First-principles data

When aqueous [Ru(C2H2O2S)(H2O)4]⁺ (octahedral, doublet, ligand bound by 1 carboxyl O and 1 thiol S; ligand, in any protonation state: thioglycolate) is calculated with B3LYP-D4/C-PCM with no outer waters, the distance from the most positive H to its bonded O atom is 0.973 angstrom, the vibrational ZPE is 378.7 kJ mol⁻¹ and the coordination number of ruthenium is 6.

We ran B3LYP-D4/C-PCM with no outer waters on [RuF₂(OH)₂(H₂O)₂]- in aqueous media (octahedral coordination, spin doublet) and found that its distance from the most positive H to its bonded O atom is 0.973 angstrom, its vibrational ZPE is 210.1 kJ mol⁻¹ and its coordination number of ruthenium is 6.